1. amorphous In-Ga-Zn oxide (In:Ga:Zn = 3:2:1), O atom (bonded to 1 In, 1 Ga and 2 Zn; 2.44 Å from the defect) at an O vacancy (charge +2; the missing O was bonded to 1 In and 2 Ga; nearest metals In at 2.3 Å, Ga at 2.3 Å, Ga at 2.4 Å, In at 2.9 Å and In at 3.4 Å): LAK on r²SCAN geometries (remark: such values missed their lab check; a learned potential made the glass; includes a lasting rearrangement of the glass) quadrupole coupling C_Q of ¹⁷O -3.75 MHz
2. amorphous In-Ga-Zn oxide (In:Ga:Zn = 1:2:1), O atom (bonded to 2 Ga and 1 Zn at 1.82 to 1.91 Å), defect-free, quenched sample 8: LAK on r²SCAN geometries (remark: such values missed their lab check; a learned potential made the glass) quadrupole coupling C_Q of ¹⁷O 5.59 MHz
3. amorphous In-Ga-Zn oxide (In:Ga:Zn = 2:3:1), O atom (bonded to 2 Ga and 1 Zn at 1.84 to 1.90 Å), defect-free, quenched sample 5: LAK on r²SCAN geometries (remark: such values missed their lab check; a learned potential made the glass) quadrupole coupling C_Q of ¹⁷O 5.10 MHz
4. amorphous In-Ga-Zn oxide (In:Ga:Zn = 10:1:1), O atom (bonded to 3 In and 1 Zn; 2.95 Å from the defect) at an O vacancy with one H 3.3 Å away (charge -1; as H on metal; the missing O was bonded to 2 Ga and 1 Zn; the metals nearest to the vacant site are Ga at 1.6 Å, In at 2.0 Å, Ga at 2.2 Å, Zn at 3.3 Å and In at 3.7 Å): HSE06 on r²SCAN geometries (remark: such values missed their lab check; a learned potential made the glass; it may ionize in a larger cell; metals trap two of the electrons, and in HSE06 such forms are almost never as stable as charge +1; includes a lasting rearrangement of the glass) quadrupole coupling C_Q of ¹⁷O -1.36 MHz
5. a-InGaZnO (In:Ga:Zn = 1:3:6), O atom (bonded to 3 Zn; 3.46 Å from the defect) at an O vacancy (charge +2; the missing O was bonded to 1 Ga and 3 Zn; nearest metals Ga at 2.0 Å, Zn at 2.1 Å, Zn at 2.7 Å, Zn at 2.8 Å and Ga at 3.4 Å): DFT-r2SCAN (remark: such values missed their lab check; a learned potential made the glass) quadrupole coupling C_Q of ¹⁷O 4.29 MHz, field-gradient asymmetry η 0.18
6. amorphous In-Zn mixed oxide with a molar In-to-Zn ratio of 1:3, O atom (bonded to 2 In and 2 Zn; 3.53 Å from the defect) at interstitial H (charge +1; as a hydroxyl; nearest metals Zn at 2.3 Å, Zn at 2.4 Å, Zn at 2.5 Å, Zn at 2.8 Å and In at 3.3 Å): DFT-r2SCAN (remark: such values missed their lab check; a learned potential made the glass; includes a lasting rearrangement of the glass) quadrupole coupling C_Q of ¹⁷O 2.88 MHz, field-gradient asymmetry η 0.70
7. a-InGaZnO (In:Ga:Zn = 5:1:3), O atom (bonded to 3 In; 1.46 Å from the defect) at interstitial H (charge +1; as a hydroxyl; nearest metals In at 2.6 Å, In at 2.6 Å, In at 2.7 Å, In at 2.7 Å and In at 2.8 Å): DFT-r2SCAN (remark: such values missed their lab check; a learned potential made the glass; the sign means little, as η is near 1) quadrupole coupling C_Q of ¹⁷O 2.22 MHz, field-gradient asymmetry η 0.94
8. amorphous Ga-Zn oxide (Ga:Zn = 2:1), O atom (bonded to 2 Ga and 1 Zn; 3.89 Å from the defect) at an O vacancy with one H 2.6 Å away (charge -1; as H on metal; the missing O was bonded to 3 Ga; the metals nearest to the vacant site are Ga at 1.4 Å, Ga at 1.6 Å, Ga at 2.2 Å, Ga at 3.4 Å and Zn at 3.4 Å): DFT-r2SCAN (remark: such values missed their lab check; a learned potential made the glass; metals trap two of the electrons) quadrupole coupling C_Q of ¹⁷O 6.03 MHz, field-gradient asymmetry η 0.22
9. amorphous Ga2O3, O atom (bonded to 3 Ga; 3.91 Å from the defect) at interstitial H (charge -1; as a hydroxyl; nearest metals Ga at 2.4 Å, Ga at 2.4 Å, Ga at 2.5 Å, Ga at 3.0 Å and Ga at 3.2 Å): LAK on r²SCAN geometries (remark: such values missed their lab check; a learned potential made the glass; metals trap two of the electrons) quadrupole coupling C_Q of ¹⁷O 5.14 MHz
10. a-InGaZnO (In:Ga:Zn = 4:1:1), O atom (bonded to 4 In at 2.16 to 2.24 Å), quenched sample no. 7, free of defects: LAK on r²SCAN geometries (remark: such values missed their lab check; a learned potential made the glass; the sign means little, as η is near 1) quadrupole coupling C_Q of ¹⁷O 1.50 MHz
11. InGaZnO4 in a low-density amorphous state at 4.75 g/cm³, O atom (bonded to 1 In, 1 Ga and 1 Zn; 2.84 Å from the defect) at an O vacancy (charge +2; the missing O was bonded to 2 Ga and 2 Zn; nearest metals Ga at 1.7 Å, Zn at 2.1 Å, Ga at 2.5 Å, Zn at 2.7 Å and Ga at 3.1 Å): LAK on r²SCAN geometries (remark: such values missed their lab check; a learned potential made the glass; includes a lasting rearrangement of the glass) quadrupole coupling C_Q of ¹⁷O 3.78 MHz
12. a-InGaZnO (In:Ga:Zn = 2:1:3), O atom (bonded to 2 In and 1 Ga; 1.56 Å from the defect) at interstitial H (charge -1; as a hydroxyl; nearest metals Zn at 2.3 Å, In at 2.5 Å, Zn at 2.6 Å, In at 2.8 Å and In at 2.8 Å): HSE06 on r²SCAN geometries (remark: such values missed their lab check; a learned potential made the glass; it may ionize in a larger cell; metals trap two of the electrons, and in HSE06 such forms are almost never as stable as charge +1) quadrupole coupling C_Q of ¹⁷O 2.61 MHz
13. amorphous In-Ga oxide (In:Ga = 1:1), O atom (bonded to 2 In and 1 Ga; 3.10 Å from the defect) at an O vacancy holding one H (charge -1; as H on metal; the missing O was bonded to 2 In and 1 Ga; nearest metals Ga at 1.5 Å, In at 1.8 Å, In at 2.3 Å, Ga at 3.0 Å and Ga at 3.3 Å): HSE06 on r²SCAN geometries (remark: such values missed their lab check; a learned potential made the glass; it may ionize in a larger cell; metals trap two of the electrons, and in HSE06 such forms are almost never as stable as charge +1) quadrupole coupling C_Q of ¹⁷O 5.80 MHz
14. amorphous Ga-Zn oxide (Ga:Zn = 1:5), O atom (bonded to 4 Zn at 1.95 to 2.01 Å), defect-free, quenched sample 6: r²SCAN with semicore states (remark: such values missed their lab check; a learned potential made the glass) quadrupole coupling C_Q of ¹⁷O 2.13 MHz
15. amorphous In-Zn mixed oxide with a molar In-to-Zn ratio of 5:1, O atom (bonded to 3 In and 1 Zn; 3.00 Å from the defect) (the higher in coupling of 2 such) at an O vacancy (charge +2; the missing O was bonded to 1 In and 2 Zn; nearest metals In at 2.2 Å, Zn at 2.3 Å, Zn at 2.5 Å, In at 3.2 Å and In at 3.7 Å): LAK on r²SCAN geometries (remark: such values missed their lab check; a learned potential made the glass) quadrupole coupling C_Q of ¹⁷O 1.83 MHz
16. amorphous Ga-Zn mixed oxide with a molar Ga-to-Zn ratio of 1:2, O atom (bonded to 1 Ga and 3 Zn; 2.94 Å from the defect) at interstitial H (charge -1; as H on metal; nearest metals Zn at 1.6 Å, Zn at 1.7 Å, Zn at 2.9 Å, Zn at 3.1 Å and Ga at 3.2 Å): HSE06 on r²SCAN geometries (remark: such values missed their lab check; a learned potential made the glass; usually not the lowest form at this charge) quadrupole coupling C_Q of ¹⁷O 3.11 MHz
17. amorphous Ga-Zn mixed oxide with a molar Ga-to-Zn ratio of 1:1, O atom (bonded to 1 Ga and 3 Zn; 2.84 Å from the defect) at an O vacancy (charge +2; the missing O was bonded to 2 Ga and 1 Zn; nearest metals Zn at 2.0 Å, Ga at 2.2 Å, Ga at 2.9 Å, Zn at 3.3 Å and Ga at 3.5 Å): DFT-r2SCAN (remark: such values missed their lab check; a learned potential made the glass) quadrupole coupling C_Q of ¹⁷O 1.77 MHz, field-gradient asymmetry η 0.59
18. amorphous In-Zn mixed oxide with a molar In-to-Zn ratio of 1:2, O atom (bonded to 2 In and 2 Zn; 3.76 Å from the defect) at interstitial H (charge -1; as H on metal; nearest metals Zn at 1.6 Å, In at 2.2 Å, Zn at 2.4 Å, Zn at 3.1 Å and In at 3.3 Å): LAK on r²SCAN geometries (remark: such values missed their lab check; a learned potential made the glass; usually not the lowest form at this charge) quadrupole coupling C_Q of ¹⁷O 1.97 MHz
19. amorphous In-Zn mixed oxide with a molar In-to-Zn ratio of 1:1, O atom (bonded to 4 Zn; 3.34 Å from the defect) at an O vacancy with one H 2.2 Å away (charge -1; as H on metal; the missing O was bonded to 2 In and 1 Zn; the metals nearest to the vacant site are Zn at 1.7 Å, In at 1.7 Å, In at 1.9 Å, Zn at 3.1 Å and Zn at 3.5 Å): DFT-r2SCAN (remark: such values missed their lab check; a learned potential made the glass; it may ionize in a larger cell; metals trap two of the electrons, and in HSE06 such forms are almost never as stable as charge +1) quadrupole coupling C_Q of ¹⁷O 1.60 MHz, field-gradient asymmetry η 0.42
20. a-InGaZnO (In:Ga:Zn = 3:1:1), O atom (bonded to 1 In and 2 Ga at 1.84 to 2.13 Å), quenched sample no. 6, free of defects: LAK on r²SCAN geometries (remark: such values missed their lab check; a learned potential made the glass) quadrupole coupling C_Q of ¹⁷O 5.17 MHz
21. a-InGaZnO (In:Ga:Zn = 2:1:2), O atom (bonded to 1 In, 1 Ga and 2 Zn; 2.95 Å from the defect) at an O vacancy holding one H (charge -1; as H on metal; the missing O was bonded to 2 In and 1 Ga; nearest metals Ga at 1.6 Å, In at 1.6 Å, In at 2.8 Å, Ga at 3.2 Å and Zn at 3.5 Å): DFT-r2SCAN (remark: such values missed their lab check; a learned potential made the glass; it may ionize in a larger cell; metals trap two of the electrons, and in HSE06 such forms are almost never as stable as charge +1) quadrupole coupling C_Q of ¹⁷O 3.57 MHz, field-gradient asymmetry η 0.24
22. amorphous In-Zn mixed oxide with a molar In-to-Zn ratio of 1:5, O atom (bonded to 2 In and 2 Zn at 1.98 to 2.18 Å), quenched sample no. 4, free of defects: LAK on r²SCAN geometries (remark: such values missed their lab check; a learned potential made the glass) quadrupole coupling C_Q of ¹⁷O 2.58 MHz
23. amorphous Ga-Zn mixed oxide with a molar Ga-to-Zn ratio of 5:1, O atom (bonded to 3 Ga; 2.50 Å from the defect) at an O vacancy (charge +2; the missing O was bonded to 3 Ga; nearest metals Ga at 1.8 Å, Ga at 2.0 Å, Ga at 2.4 Å, Ga at 3.2 Å and Ga at 3.2 Å): HSE06 on r²SCAN geometries (remark: such values missed their lab check; a learned potential made the glass) quadrupole coupling C_Q of ¹⁷O 6.64 MHz
24. amorphous In-Ga mixed oxide with a molar In-to-Ga ratio of 1:5, O atom (bonded to 1 In and 2 Ga; 2.87 Å from the defect) at an O vacancy (charge +2; the missing O was bonded to 3 Ga; nearest metals Ga at 2.1 Å, Ga at 2.3 Å, Ga at 2.7 Å, Ga at 2.7 Å and Ga at 3.8 Å): LAK on r²SCAN geometries (remark: such values missed their lab check; a learned potential made the glass; the sign means little, as η is near 1) quadrupole coupling C_Q of ¹⁷O -5.10 MHz
25. a-InGaZnO (In:Ga:Zn = 1:4:1), O atom (bonded to 2 In, 1 Ga and 1 Zn at 2.04 to 2.33 Å), quenched sample no. 7, free of defects: r²SCAN with semicore states (remark: such values missed their lab check; a learned potential made the glass) quadrupole coupling C_Q of ¹⁷O 3.19 MHz
26. amorphous In-Ga mixed oxide with a molar In-to-Ga ratio of 2:1, O atom (bonded to 2 In and 1 Ga; 3.05 Å from the defect) at interstitial H (charge +1; as a hydroxyl; nearest metals In at 2.5 Å, Ga at 2.6 Å, In at 2.6 Å, Ga at 2.8 Å and In at 2.8 Å): DFT-r2SCAN (remark: such values missed their lab check; a learned potential made the glass) quadrupole coupling C_Q of ¹⁷O 4.79 MHz, field-gradient asymmetry η 0.50
27. amorphous In-Zn mixed oxide with a molar In-to-Zn ratio of 2:1, O atom (bonded to 2 In and 1 Zn at 1.97 to 2.14 Å), quenched sample no. 6, free of defects: LAK on r²SCAN geometries (remark: such values missed their lab check; a learned potential made the glass) quadrupole coupling C_Q of ¹⁷O 2.65 MHz
28. a-InGaZnO (In:Ga:Zn = 3:1:2), O atom (bonded to 1 In and 2 Ga; to 2 In and 2 Ga without the defect; 3.03 Å from the defect) at an O vacancy (charge +2; the missing O was bonded to 1 In, 1 Ga and 1 Zn; nearest metals Zn at 1.8 Å, Ga at 2.0 Å, In at 2.6 Å, In at 3.3 Å and In at 3.4 Å): LAK on r²SCAN geometries (remark: such values missed their lab check; a learned potential made the glass; the structure isn't a minimum in HSE06) quadrupole coupling C_Q of ¹⁷O 5.18 MHz
29. amorphous In-Ga mixed oxide with a molar In-to-Ga ratio of 3:1, O atom (bonded to 3 In; 2.38 Å from the defect) at interstitial H (charge -1; as H on metal; nearest metals In at 2.0 Å, In at 2.1 Å, In at 2.1 Å, In at 2.4 Å and In at 4.0 Å): HSE06 on r²SCAN geometries (remark: such values missed their lab check; a learned potential made the glass; usually not the lowest form at this charge) quadrupole coupling C_Q of ¹⁷O 6.23 MHz
30. amorphous In-Ga mixed oxide with a molar In-to-Ga ratio of 1:2, O atom (bonded to 1 In and 2 Ga; 2.66 Å from the defect) at an O vacancy holding one H (charge +1; as H on metal; the missing O was bonded to 1 In and 2 Ga; nearest metals Ga at 1.8 Å, Ga at 1.9 Å, In at 2.1 Å, Ga at 3.0 Å and Ga at 3.3 Å): HSE06 on r²SCAN geometries (remark: such values missed their lab check; a learned potential made the glass) quadrupole coupling C_Q of ¹⁷O 5.85 MHz
31. a-InGaZnO (In:Ga:Zn = 5:1:6), O atom (bonded to 1 In and 3 Zn; 3.09 Å from the defect) at an O vacancy (charge 0; the missing O was bonded to 1 In, 1 Ga and 2 Zn; nearest metals Ga at 1.4 Å, Zn at 1.6 Å, Zn at 1.7 Å, In at 2.7 Å and Zn at 3.3 Å): HSE06 on r²SCAN geometries (remark: such values missed their lab check; a learned potential made the glass) quadrupole coupling C_Q of ¹⁷O -1.75 MHz
32. a-InGaZnO (In:Ga:Zn = 2:1:1), O atom (bonded to 4 In; 2.69 Å from the defect) at interstitial H (charge -1; as a hydroxyl; nearest metals Zn at 2.6 Å, In at 2.7 Å, In at 3.0 Å, In at 3.1 Å and In at 3.1 Å): DFT-r2SCAN (remark: such values missed their lab check; a learned potential made the glass; metals trap two of the electrons, and in HSE06 such forms are almost never as stable as charge +1; includes a lasting rearrangement of the glass) quadrupole coupling C_Q of ¹⁷O 3.25 MHz, field-gradient asymmetry η 0.39